Computed values

With r2SCAN+rVV10, we obtain for V substituting for Mo in SrMoO4 in P21/c (1 in 4) a substitution energy of 0.97 eV.
Calculations on Mo substituting for Sn in chalcopyrite CdSnAs2 in I-42d (1 in 8) with PBEsol yield a net magnetic moment of the simulation cell (spin only) of 1.926 μB and a max. atomic spin moment m$_{s}$ of 1.063 μB.